crystal	symmetry	system	functional	result
HfIn3Ti6V2	Cmmm	-	hybrid DFT (HSE06)	minimum optical phonon frequency ω_min at the Γ point (imaginary modes negative) -85.87 cm⁻¹
Al2BN2P	Imm2	-	DFT (r2SCAN)	minimum optical phonon frequency ω_min at the Γ point (imaginary modes negative) 263.5 cm⁻¹; average κL at 300 K 118.4 W/(m K); average lattice thermal conductivity of the isotopically pure crystal at 300 K 120.0 W/(m K)
Al3InSb4	P3m1	-	PBE0	minimum optical phonon frequency ω_min at the Γ point (imaginary modes negative) 35.94 cm⁻¹
Ba2LuO6P	Fm-3m	-	DFT (r2SCAN)	minimum optical phonon frequency ω_min at the Γ point (imaginary modes negative) 139.8 cm⁻¹; direction-averaged optical dielectric constant 4.162; long-wavelength index of refraction (isotropic average) 2.040; birefringence (ne − no) 0.000
L21 Cu2InSc	-	(001)-plane biaxial strain: -2%	DFT (PBEsol)	minimum optical phonon frequency ω_min at the Γ point (imaginary modes negative) 121.0 cm⁻¹
hexagonal Al4C4Si	-	biaxially strained by +1.5% in the (0001) plane, cell otherwise fixed	hybrid DFT (HSE06)	minimum optical phonon frequency ω_min at the Γ point (imaginary modes negative) 84.54 cm⁻¹
Cu2GeSSe2	Cmc21	+1.2% biaxial strain in the (010) plane	DFT (r2SCAN)	minimum optical phonon frequency ω_min at the Γ point (imaginary modes negative) 55.09 cm⁻¹
C2Sc3	R-3m	-	DFT (PBEsol)	minimum optical phonon frequency ω_min at the Γ point (imaginary modes negative) 128.2 cm⁻¹
SiSn	Amm2	-	DFT (LDA)	minimum optical phonon frequency ω_min at the Γ point (imaginary modes negative) 33.93 cm⁻¹
GaNiY2	P4/mmm	-	DFT (LDA)	minimum optical phonon frequency ω_min at the Γ point (imaginary modes negative) 103.6 cm⁻¹
BeP	C2/m	-	DFT (PBEsol)	minimum optical phonon frequency ω_min at the Γ point (imaginary modes negative) 225.8 cm⁻¹; average κL at 300 K 45.18 W/(m K); average lattice thermal conductivity of the isotopically pure crystal at 300 K 45.18 W/(m K)
In2Ga3NAs4	R3m	+2% biaxial strain in the (0001) plane	DFT (r2SCAN)	minimum optical phonon frequency ω_min at the Γ point (imaginary modes negative) 37.36 cm⁻¹